First-principles data

Compound & Space group & Theory & Result \\
\hline
calcium vanadium oxide CaV$_{2}$O$_{4}$ & No. 160 & r²SCAN+U & dE_g/dP -13.2 meV/GPa; calculated slope of E$_{g}$ versus the natural logarithm of volume 1.96 eV; calculated volume deformation potential of the minimum direct band gap 1.75 eV; d ln M/d ln V 0.26; B 148 GPa \\
TaCoRuPt intermetallic & No. 47 & r2SCAN & average partial charge on tantalum by Bader partitioning 1.54 e; average partial charge on cobalt by Bader partitioning 0.09 e; average partial charge on ruthenium by Bader partitioning -0.46 e; average partial charge on platinum by Bader partitioning -1.16 e \\